Computed values

According to DD-PBE0, C9H7N3 (P-1) has a theoretical energy band gap of 3.84 eV.

At the DFT (PBEsol) level, ordered Cd₀.₅Hg₀.₅S₀.₅Se₀.₅ (P3m1, #156) (-0.8% biaxial strain in the (0001) plane) shows a volume per atom of 26.6 Å³ per atom.